First-principles data

[r2SCAN] Sc4SiAsSe2 [P2/m]: permittivity at 633 nm (ε1) = 6.4, permittivity at 633 nm (ε2) = 13